DFT results

At the DFT (r2SCAN) level, MnCo6Al5 [Cmmm] shows a max. atomic moment of 3.20 μ_B, a magnetization of 0.00 T, a Fermi-level spin polarization magnitude of 0.00 % and an energetic preference for ferromagnetism over the lowest-lying alternative ordering of -10 meV per magnetic atom.
According to DFT (r2SCAN), HfNi4Pd [F-43m] has a max. atomic moment of 0.36 μ_B, a magnetization of 0.18 T, a Fermi-level spin polarization magnitude of 55 % and an energetic preference for ferromagnetism over the lowest-lying alternative ordering of 4 meV per magnetic atom.
At the DFT (r2SCAN) level, Gd7CoSc8O16 [R-3m] (remark: the magnetic order is undecided) shows a max. atomic moment of 6.88 μ_B, a magnetization of 0.22 T, a Fermi-level spin polarization magnitude of 8 % and an energetic preference for ferromagnetism over the lowest-lying alternative ordering of -7 meV per magnetic atom.
According to DFT (r2SCAN), Sr2FeCrAsO3 [P4/nmm] has a max. atomic moment of 2.87 μ_B, a magnetization of 0.00 T and an energetic preference for ferromagnetism over the lowest-lying alternative ordering of -142 meV per magnetic atom.
At the hybrid DFT (HSE06) level, V6O13 [C2] shows a max. atomic moment of 0.71 μ_B, a magnetization of 0.00 T and an energetic preference for ferromagnetism over the lowest-lying alternative ordering of -6 meV per magnetic atom.
According to r2SCAN+rVV10, LuMoO4 [P2/c] has a max. atomic moment of 0.45 μ_B, a magnetization of 0.00 T and an energetic preference for ferromagnetism over the lowest-lying alternative ordering of -10 meV per magnetic atom.
At the r2SCAN+rVV10 level, AlVO3 [R-3] (remark: the magnetic order is undecided) shows a max. atomic moment of 1.45 μ_B and a magnetization of 0.00 T.
According to DFT (r2SCAN), Ga14AlVO24 [P1] (remark: the magnetic order is undecided) has a max. atomic moment of 1.50 μ_B, a magnetization of 0.06 T and an energetic preference for ferromagnetism over the lowest-lying alternative ordering of 0.0 meV per magnetic atom.